Formula	System	Method	Remark	Minimum O–Hf bond length [Å]	Largest bond length d(O–Hf) [Å]	r(O_surf–Si_ads) [Å]
hydroxyl-covered monoclinic HfO2(-111) with OH densities of 2.3 nm⁻² (terminal) and 2.3 nm⁻² (bridging)	surface O atom (bonded to 3 Hf, and to Si of the adsorbate; 1.0 Å below the adsorbate-free surface's top heavy atom) beside the adsorbed product of the step O-H* + Si(nPr)Cl3 → O-Si(nPr)Cl2* + HCl, 0.76 nm⁻² coverage	r2SCAN+rVV10	the product may have lower forms	2.30	2.34	1.78